First-principles data

| formula | space group | case | method | result |
|---|---|---|---|---|
| Zr2Au4ZnAl | P-3m1 | - | PET-OMat-S (machine-learned potential) | formation energy from the elements -0.52 eV per atom |
| Rb3ClBr2 | P-3m1 | - | TM | conduction-band effective mass 0.40 m_0 |
| Ga4Au5AgCa2 | Immm, #71 | - | DFT (r2SCAN) | density of electronic states g(E) within roughly 0.4 eV on either side of the Fermi level 0.324 states/eV per atom; maximum phonon frequency at Γ (simulation cell) 227.0 cm-1; E_mix (ref. CaAg3Ga2 and CaAu3Ga2, both Cmmm) -12.96 meV/atom |
| BaHfAs2O8 | C2/m | on the lattice of BaTiAs2O8 | hybrid DFT (HSE06) | calculated band gap 6.18 eV |